Simulation summary

formula & space group & system & functional & remark & result \\
\hline
alpha-quartz germanium oxide & P3_221, No. 154 & - & PBEsol & doubtful & directional harmonic mean hole mass ⟨1/mh*⟩⁻¹ 5.217 mₑ \\
YScAlN3 & Imm2, No. 44 & +3.6% uniaxial strain along [001], other dimensions held & r2SCAN & - & directional harmonic mean hole mass ⟨1/mh*⟩⁻¹ 0.402 mₑ; strain energy per atom 18.26 meV/atom; uniaxial stress (tension positive) 13.73 GPa \\
HfZr2TiO8 & C222, No. 21 & -1% biaxial strain in the (001) plane & PBEsol & doubtful & directional harmonic mean hole mass ⟨1/mh*⟩⁻¹ 2.651 mₑ \\
SnGeS2Se2 & - & isolated sheet & PBEsol & - & directional harmonic mean hole mass ⟨1/mh*⟩⁻¹ 0.534 mₑ \\